Calculated properties

Compound; Functional; d(Ir–N) of the new bond in the first product [Å]; Mayer bond order of the first product's new iridium–nitrogen bond; net atomic charge of Ir in the first product by Hirshfeld partitioning [e]; Length of the newly formed H–C bond in the second product [Å]; Mayer bond order (MBO) of the newly formed H–C bond in the second product
gas-phase protolysis Ir(CH2CHCHCH2)Cp + N2H4 → Ir(CH2CHCHCH2)(NH2NH) + CpH; ωB97X-D3(BJ); 1.99; 1.32; 0.10; 1.11; 0.92